DFT results

According to DFT (r2SCAN), SrAl2Si2 [P-3m1] has a states at the Fermi level of 0.081 per eV per atom.

According to DFT (r2SCAN), Hf3Nb3Al2 [No. 47] has a states at the Fermi level of 0.98 per eV per atom.

At the DFT (r2SCAN) level, Zr2Cu [No. 140] shows a states at the Fermi level of 1.29 per eV per atom.

According to DFT (r2SCAN), Pd2CuAu4 [C2/m] has a states at the Fermi level of 0.27 per eV per atom.

At the r2SCAN+rVV10 level, Pd3Te4 [No. 166] shows a states at the Fermi level of 0.38 per eV per atom.

At the DFT (r2SCAN) level, Mo2Fe [No. 140] shows a states at the Fermi level of 1.08 per eV per atom.

At the DFT (r2SCAN) level, SrIrGa3 [No. 63] shows a states at the Fermi level of 0.44 per eV per atom.

According to DFT (r2SCAN), NiIrSn2 [No. 51] has a states at the Fermi level of 0.48 per eV per atom.

According to DFT (r2SCAN), Sc2Co3Si [No. 166] has a states at the Fermi level of 0.53 per eV per atom.

According to DFT (r2SCAN), La5MgIn3 [No. 193] has a states at the Fermi level of 0.72 per eV per atom.

At the DFT (r2SCAN) level, LaPtAg [No. 63] shows a states at the Fermi level of 0.51 per eV per atom.

At the DFT (r2SCAN) level, Sc2AuN [No. 63] shows a states at the Fermi level of 0.62 per eV per atom.

According to DFT (r2SCAN), YSn4 [No. 74] has a states at the Fermi level of 0.41 per eV per atom.

According to DFT (r2SCAN), gamma′-TiCo3 has a states at the Fermi level of 0.85 per eV per atom.

At the DFT (r2SCAN) level, Mn5Se8 [P-3m1] shows a states at the Fermi level of 0.33 per eV per atom.

At the DFT (r2SCAN) level, La6CoNiAg2 [R-3] shows a states at the Fermi level of 1.06 per eV per atom.

At the DFT (r2SCAN) level, Pd12AlSb3 [P4/mmm] shows a states at the Fermi level of 0.47 per eV per atom.

According to DFT (r2SCAN), weberite-type Ag2Te2O7 has a states at the Fermi level of 0.093 per eV per atom.

According to DFT (r2SCAN), Ni3Te4 [No. 12] has a states at the Fermi level of 0.54 per eV per atom.

At the r2SCAN+U level, Yb2CuOsO6 [C2/m] shows a states at the Fermi level of 1.17 per eV per atom.

According to DFT (r2SCAN), MgHfAgIn [P4mm] has a states at the Fermi level of 0.50 per eV per atom.

According to DFT (r2SCAN), Ti5TaSn2 [No. 139] has a states at the Fermi level of 0.73 per eV per atom.

At the DFT (r2SCAN) level, Y2Zn2Ga3 [No. 63] shows a states at the Fermi level of 0.27 per eV per atom.

At the DFT (r2SCAN) level, Ta2CuAu [No. 99] shows a states at the Fermi level of 0.66 per eV per atom.

According to DFT (r2SCAN), TiTaMo [No. 12] has a states at the Fermi level of 0.91 per eV per atom.

According to r2SCAN+rVV10, La5Se7 [No. 12] has a states at the Fermi level of 0.16 per eV per atom.

At the DFT (r2SCAN) level, Ca3MgRh [No. 12] shows a states at the Fermi level of 0.56 per eV per atom.

At the DFT (r2SCAN) level, TaNb12Rh3 [No. 47] shows a states at the Fermi level of 0.86 per eV per atom.

According to DFT (r2SCAN), Y2FeIr4P3 [No. 115] has a states at the Fermi level of 0.21 per eV per atom.

According to DFT (r2SCAN), Pt3Zn2Ga [No. 164] has a states at the Fermi level of 0.42 per eV per atom.

At the DFT (r2SCAN) level, LaCo2Al10 [No. 63] shows a states at the Fermi level of 0.32 per eV per atom.

According to DFT (r2SCAN), CaPd3Rh4O12 [Im-3] has a states at the Fermi level of 0.56 per eV per atom.